{"compound": "C6O2F4", "space_group": "P2_1/c", "method": "r²SCAN+rVV10", "heat of formation [eV/atom]": -0.79}
{"compound": "Ca5Pd2Ge", "space_group": "I4/mcm", "method": "r²SCAN", "heat of formation [eV/atom]": -0.63}
{"compound": "Sc4Co", "space_group": "I4_1/amd", "method": "r²SCAN", "heat of formation [eV/atom]": -0.06}
{"compound": "NaLi2InBr6", "space_group": "R3", "method": "r²SCAN+rVV10", "heat of formation [eV/atom]": -1.44}
{"compound": "CsSiTe3", "space_group": "Cc", "method": "r²SCAN+rVV10", "heat of formation [eV/atom]": -0.58}
{"compound": "CaPt4Si2", "space_group": "P4_2/mnm", "method": "r²SCAN", "heat of formation [eV/atom]": -0.92}
{"compound": "C15H16O2", "space_group": "P2_1", "method": "r²SCAN+rVV10", "heat of formation [eV/atom]": -0.13}
{"compound": "PdPtAu14", "space_group": "Amm2", "method": "r²SCAN", "heat of formation [eV/atom]": -0.01}
{"compound": "Ba2Pt7Zn12", "space_group": "P-6", "method": "r²SCAN", "heat of formation [eV/atom]": -0.57}
{"compound": "ScPtGe", "space_group": "P-62m", "method": "r²SCAN", "heat of formation [eV/atom]": -1.10}
{"compound": "LaZrNi10", "space_group": "Pmmm", "method": "r²SCAN", "heat of formation [eV/atom]": -0.25}
{"compound": "CaTbCuSe2S", "space_group": "Cmcm", "method": "r²SCAN", "heat of formation [eV/atom]": -1.79}